Within r2SCAN+U, Na<sub>2</sub>CoSi<sub>4</sub>O<sub>10</sub> (P-1, No. 2) is found to have a Co local moment of 2.59 μB.
Within r2SCAN+rVV10, TaNb2VSe8 (R3m) is found to have a Ta local moment of 0.39 μB and a V local moment of 1.14 μB.
Within DFT (r2SCAN), Mo<sub>5</sub>CoRh<sub>6</sub> (Immm, No. 71) is found to have a Co local moment of 1.89 μB.
CeSn<sub>3</sub> (Pm-3m, No. 221) was studied in DFT (r2SCAN), where its Ce local moment equals 0.94 μB.
Within r2SCAN+rVV10, K<sub>3</sub>TlPu<sub>2</sub>Se<sub>6</sub> (C2/m, No. 12) is found to have a Pu local moment of 4.26 μB.
Y<sub>2</sub>NiIr<sub>3</sub>Ge<sub>4</sub> (P-4m2, No. 115) was studied in DFT (r2SCAN), where its Ni local moment equals 0.40 μB.
Within r2SCAN+U, Tl<sub>2</sub>NpO<sub>2</sub>F<sub>4</sub> (C2/m, No. 12) is found to have a Np local moment of 0.81 μB and an O local moment of -0.04 μB.
Cs2Ce2TiS6 (C2/m) was studied in r2SCAN+rVV10, where its Ce local moment equals 0.92 μB and its Ti local moment equals 0.13 μB.
Within DFT (r2SCAN), Cs2EuF6 (P-3m1) is found to have a Eu local moment of 5.41 μB.
Within DFT (r2SCAN), CoPd<sub>5</sub> (P-62m, No. 189) is found to have a Co local moment of 2.43 μB.
Within DFT (r2SCAN), MnRu (Pm-3m, No. 221) is found to have a Mn local moment of 3.41 μB and a Ru local moment of -0.26 μB.
Within DFT (r2SCAN), Ta2MnRh (P4/mmm) is found to have a Ta local moment of -0.18 μB, a Mn local moment of 3.28 μB and a Rh local moment of -0.10 μB.